DFT results

At the r²SCAN level, ZnScNb2N5 (#8) shows a formation energy of -1.09 eV atom⁻¹.
At the r²SCAN+rVV10 level, Tl3In2O5(OH)5 (#62) shows a volume of 11.1 Å³/atom.
At the r²SCAN level, W2NiC2 (#44) shows a volume of 10.5 Å³/atom.
According to r²SCAN, V2ZnSn2 (#129) has a net magnetic moment μ of 0.00 μB per atom.
At the HSE06 level, Rb3Ag3Bi2 (#166) shows a calculated Eg^dir of 1.82 eV and a calculated E_gap with SO coupling of 1.31 eV.
According to r²SCAN, Pd13Te2 (#2) has a shear modulus of elasticity of 30 GPa and a modulus of elasticity of 84 GPa.
According to r²SCAN, ScNbO3 (#2) has a volume of 11.9 Å³/atom.
According to r²SCAN, the (11-20) face of CuCrS2 (#160) has a surface energy of 0.76 J/m2.
According to r²SCAN, Nb2VN3 (#194) has a shear modulus of elasticity of 201 GPa and a modulus of elasticity of 495 GPa.
At the r²SCAN level, NbTc2Sb (Fm-3m) shows a mass density of 10.52 g/cm3, a crystal binding energy relative to isolated atoms of 5.63 eV atom⁻¹ and an electronic DOS g(EF) of 0.124 per eV per atom.
According to r²SCAN, GeIr2O6 (#93) (spin-restricted) has a formation energy of -0.99 eV atom⁻¹.
At the r²SCAN+U level, Cu3O4 (#4) shows a bulk modulus B of 104 GPa.